- uncovered W(110) surface, reaction NMe2* + H* → HNMe2 (ligand's removal by adsorbed hydrogen; following HNMe2 → NMe2* + H*), 1.13 nm² slab cell: rev-vdW-DF2//r2SCAN+rVV10 (remark: not checked against measurements; its electronic state is in doubt) pre-desorption reaction energy (to adsorbed products) 0.76 eV, desorption energy of the volatile product 1.40 eV
- amorphous GaZnO_x (Ga/Zn = 1/2), Zn atom (bonded to 4 O; 3.97 Å from the defect) at an O vacancy (charge 0; the missing O was bonded to 1 Ga and 2 Zn; nearest metals Zn at 1.3 Å, Ga at 1.6 Å, Zn at 1.7 Å, Zn at 3.4 Å and Ga at 3.5 Å): LAK on r2SCAN geometries (remark: such values missed their lab check; a learned potential made the glass) ⁶⁷Zn quadrupolar coupling constant C_Q 15.1 MHz
- beta-trisilicon tetranitride, Si$_{\mathrm{N}}$–Ti$_{\mathrm{Si}}$ center, charge 0, spin 1/2, on the N site with 3 Si at a mean 1.73 Å, about Cs symmetry, nucleus: Si with 3 N at 1.73 to 1.82 Å and 1 Ti at 2.32 Å, 2.32 Å from the atom with the most spin: HSE06 (remark: the isotropic part lacks core polarization) Si-29 contact hyperfine constant 69.3 MHz, anisotropic ²⁹Si hyperfine constant b (A∥ = a + 2b) 2.85 MHz
- HfZrO4 (Pc), Sc on Hf's site next to W on Hf's site, an ordered alloy, in its lowest form at each charge: HSE06 (remark: not checked against measurements) minimum eigenvalue of the elastic dipole tensor P(q = +1), electron chemical potential at the VBM (positive for a defect that expands the host) -9.8 eV, elastic dipole P$_{mid}$ (intermediate eigenvalue, positive for outward expansion of the crystal), charge +1, E$_{F}$ = VBM -6.2 eV, maximum principal elastic dipole, charge +1, E$_{F}$ − E$_{VBM}$ = 0 (positive for expansion) 0.0 eV
- sapphire (aluminum(III) oxide), La$_{\mathrm{Al}}$–O$_{\mathrm{i}}$ center, charge -1, spin 1/2, about C1 symmetry, nucleus: Al with 6 O at 1.80 to 2.05 Å, 2.41 Å from the atom with the most spin: PBEsol on HSE06 geometries (remark: this charge is never the stable one) ²⁷Al nuclear quadrupole coupling constant (NQCC) -6.51 MHz, spin density integrated over the atom's Voronoi cell -0.004 electrons
- silicon carbodiimide nitride (Aea2), P$_{\mathrm{i}}$ center: HSE06 (remark: a lower state may be missing; this method missed its lab check on levels) zero-phonon transition energy for electron capture by the q = 0 defect 3.04 eV, relaxation energy for electron capture in charge state 0 1.94 eV, mean energy of the phonons coupled to electron capture by a center of charge 0 63 meV, classical electron capture barrier for charge state 0 0.16 eV, emission peak energy for radiative electron capture in charge state 0 1.10 eV, PL FWHM (300 K, electron capture, initial charge 0) 0.90 eV
- an O vacancy near the interface of amorphous SiO2 on β-Ga2O3(-201), 3.0 Å into the β-Ga2O3 from interface 2, at a site bonded to 4 Ga: HSE06 (remark: one site in one model; this method missed its lab check) a$_{iso}$ (69Ga, atom with the most spin, q = +1) 1195.4 MHz
- a-InGaZnO (In:Ga:Zn = 1:3:2), O atom (neighbours Zn at 1.99 Å (which has 4 O), Zn at 2.03 Å (4 O), In at 2.11 Å (5 O), In at 2.12 Å (5 O); 2.42 Å from the defect) at interstitial H (charge -1; as H on metal; nearest metals Zn at 1.8 Å, In at 2.0 Å, Zn at 2.6 Å, Ga at 2.8 Å and Ga at 2.9 Å): r2SCAN (remark: such values missed their lab check; a learned potential made the glass; usually not the lowest form at this charge) ¹⁷O C_Q -1.47 MHz, η$_{Q}$ 0.78
- bare Mo(110), band of the antisymmetric Mo-O stretch of O bonded to three Mo (the higher in wavenumber of 2 such; one mode per cell) at the reacting site after the step OH* → O* + H* (earlier: OH is adsorbed alone), 1.1 nm² cell: rev-vdW-DF2 (remark: not checked against measurements; the product may have lower forms) infrared intensity per cell for polarization perpendicular to the surface 0.0 km/mol
- pristine C54 TiSi$_{2}$(001), C atom (bonded to 3 H and N; one of 8 alike) of intact adsorbed Zr(NMe2)4, adsorbed at a surface density of 0.64 × 10¹⁴ per cm²: PBEsol ΔSCF on r2SCAN+rVV10 geometries (remark: its lab check passed, but had no case like this; the thin slab distorts; the surface is metastable, as it has a lower form; a bond of the surface opens) C 1s binding energy (referenced to the Fermi level, calibrated to one measured line) 285.81 eV
- monoclinic hafnium(IV) oxide, Ba$_{\mathrm{Hf}}$–V$_{\mathrm{O}}$ center, at the O site with 3 Hf neighbors (average distance 2.08 Å), spin moment 0 μB in the -2 charge state and 1 μB in the -3 charge state: DD-r2SCAN (remark: a lower electronic state was found; such barriers missed their lab check, and real ones can be far lower) classical e⁻ capture barrier (CCD curve crossing, q$_{initial}$ = -2) 0.03 eV, ΔE$_{b}$ for e⁻ capture (Marcus), initial charge state -2 0.04 eV
- MgO (Fm-3m), Fe on Mg's site, charge -1, spin 3/2, about D2h symmetry, nucleus: Mg with 6 O at 2.01 to 2.11 Å, 4.23 Å from the atom with the most spin, mean of 2 alike: HSE06 ²⁵Mg quadrupolar coupling constant C$_{Q}$ -4.77 MHz, quadrupolar asymmetry parameter η$_{Q}$ 0.04, spin density integrated over the atom's Voronoi cell 0.003 electrons, site-projected net spin of s character (PAW sphere) 0.001 electrons, N$_{p}$↑ − N$_{p}$↓ in the atom's PAW sphere 0.001 electrons
- ferroelectric Pca2_1 Hf$_{0.5}$Zr$_{0.5}$O$_{2}$(001) film sandwiched between Ti-terminated TiN(111) electrodes under short-circuit conditions, 8 cation planes thick, ordered alloy, rock-salt TiN strained to fit the film, abrupt single-domain model, polarization counted from cubic fluorite, with Mo in place of the metal of the electrode's first plane at its top interface: TASK on r2SCAN+rVV10 geometries (remark: not checked against measurements) Δ[(φ$_{n}$,top + φ$_{n}$,bottom)/2] between polarization states (up − down) 0.68 eV
- cubic Sc2O3 (Ia-3), Al on Sc's site next to N on O's site, in its lowest form at each charge: HSE06 (remark: the supercell may bias an open shell's anisotropy; not checked against measurements) P$_{min}$ (q = 0), lowest principal value of the elastic dipole tensor P$_{ij}$ (P > 0 for expansion) -8.4 eV, median of the three elastic dipole tensor eigenvalues for the defect with charge 0 (positive when the crystal tends to expand) -7.5 eV, elastic dipole tensor, max. principal value (q = 0, > 0 for expansion) -4.0 eV
- reaction Al(CH3CH(CH2)CH3)* + H* → Al* + CH3CH(CH3)CH3* on Al-terminated D023-ZrAl3(110): rev-vdW-DF2 Al–C distance in the transition state, breaking bond 2.23 angstrom, d$_{TS}$(C-H), forming bond 1.46 angstrom, ν‡ (magnitude of the imaginary frequency, fixed slab) 1340 cm^-1, net QTAIM charge on the adsorbate in the transition state -0.24 e, zero-point energy correction to the forward activation energy -0.02 eV
- O dangling bond (backed by one Al) with added H near the interface of amorphous Al2O3 on monolayer WSe2, in the amorphous Al$_{2}$O$_{3}$, 1.0 Å away from interface 2: HISS (remark: one site in one model; a nearby site is lower; a lower state of another sort isn't counted; includes a wider rearrangement of the stack; the defect moves or rebonds away from this site; a lower structure may be missing; not checked against measurements) passivation reaction energy (negative if exothermic) exchanging atoms with H$_{2}$ molecules at a Fermi level at mid-gap of monolayer WSe$_{2}$ -1.77 eV
- Nb4N3 (I4/mmm), B trapped at a vacancy of Nb, the lowest of the inequivalent Nb sites, B next to 5 Nb: r2SCAN B LVM energy (lowest of 3 modes, fixed host) 59 meV, intermediate ħω of the three localized B modes in a rigid host lattice 81 meV, energy of the highest of the three local vibrational modes of B in a frozen host lattice 81 meV
- breaking of the Si–O bond (Si(OH)$_{2}$-O in ring Si(OH)$_{2}$O(SiH$_{2}$O)$_{3}$, cluster model of SiO$_{2}$) by HF in aqueous solution, associative attack at 1 molar etchant, with 3 more water molecules included explicitly: ωB97M-V/C-PCM//B3LYP-D4 (remark: this method missed its lab check) maximum Gibbs energy rise from the reactants or any minimum to a later transition state at 25 °C 71.1 kJ/mol, per-bond log10 TST rate (rate in s⁻¹) for 1 M etchant at T = 25 °C 0.3
- gas-phase OA reaction Rh(hfac)(CO)$_{2}$ + Si$_{2}$H$_{6}$ ⟶ Rh(SiH$_{3}$)$_{2}$(hfac)(CO)$_{2}$, hfac: hexafluoroacetylacetonate: ωB97M-V//ωB97X-D3(BJ) (remark: this method missed its lab check on activation energies) singlet TS enthalpy relative to isolated reactants (T = 298 K) 65.9 kJ/mol
- Be/Si co-substituted wurtzite GaN with cation-site fractions of 4.17% Be and 4.17% Si, cell and ions relaxed to zero stress, single Ga$_{44}$Be$_{2}$Si$_{2}$N$_{48}$ SQS cell: r2SCAN+rVV10 Q$_{Bader}$(Ga), mean 1.67 e, Q$_{Bader}$(Be), mean 1.73 e, Q$_{Bader}$(Si), mean 3.14 e, Q$_{Bader}$(N), mean -1.73 e
- reaction IrCl(CO)* → IrCl* + CO* on Al/Ir-terminated IrAl(110) precovered with 4.9 I per nm², simulation cell of 1.02 nm² in the surface plane: optB88-vdW//rev-vdW-DF2 (remark: this method puts whole depositions too far uphill) ΔE$_{r}$ (each adsorbed species calculated separately) -0.29 eV
- lead zirconate titanate 50/50 (R3m), Cr$_{\mathrm{Pb}}$ center, Wyckoff 3a site, 9-fold coordinated by O, mean neighbour distance 2.77 Å: r2SCAN (remark: a lower state may be missing) N$_{unpaired}$ (q = +4) 0.0, N$_{unpaired}$ (q = +3) 1, N$_{unpaired}$ (q = +1) 3, N$_{unpaired}$ (q = 0) 4, N$_{unpaired}$ (q = -1) 3, Cr site-projected magnetic moment inside the PAW augmentation sphere, defect charge +3 1.05 μ_B
- bulk ZnTe (F-43m) in which 1.56% of the tellurium sites are occupied by chlorine (impurity density 2.8×10²⁰ cm⁻³), periodic dopant array, charge state q = 0, cell fixed to the undoped r2SCAN+rVV10 lattice, no SOC: r2SCAN (remark: not checked against measurements) rigid-band Fermi level above the CBM of the pristine host at the same electron density 0.485 eV, DOS(E$_{F}$) of the pristine host under equivalent rigid-band electron doping 2.6e+21 per eV per cm³
- monoclinic zirconium(IV) oxide (P2$_{1}$/c), Mg$_{\mathrm{Zr}}$–Ti$_{\mathrm{Zr}}$ center, charge -1, spin 1/2, about C1 symmetry, nucleus: O with 3 Zr at 2.03 to 2.18 Å, 2.93 Å from the atom with the most spin: r2SCAN on HSE06 geometries (remark: this charge is never the stable one; in a test radical the isotropic part was over 25% off the all-electron value) isotropic part of the ¹⁷O hyperfine tensor -4.98 MHz, anisotropic ¹⁷O hyperfine coupling constant b (A∥ = a + 2b) -5.17 MHz